First-principles data

Hf2FePdP2 (space group P-4m2) was studied in HSE06, where its average volume per atom equals 16.2 Å^3/atom.